DFT-r2SCAN run on substitutional Co at the Ni site of the Σ5 (210)[001] symmetric tilt grain boundary in CsCl-type NiAl, on the most open Ni site of the GB, 1 solute/0.73 nm² (remark: not checked against measurements) finished: segregation energy relative to a substitutional site in bulk NiAl (negative = favorable segregation) = 0.04 eV